MoSe$_2$ (molybdenum diselenide), two-dimensional (2D) nanosheet
functional: DFT-HSE06
E$_{vac}$ − E$_{CBM}$: 3.6 eV

As$_2$Sb$_2$STe$_5$, two-dimensional (2D) nanosheet
functional: optB88-vdW
remark: doubtful
E$_{vac}$ − E$_{CBM}$: 5.2 eV